formula & system & functional & remark & ΔE_seg for the lowest-energy segregation site, bulk CuAl2 substitutional reference (negative = attractive) [eV] \\
\hline
Sn substituting for Cu at the (211) twin boundary in θ-CuAl2 & one solute atom per 0.74 nm² & PBEsol & not checked against measurements; a lower, rearranged form isn't counted & -0.38 \\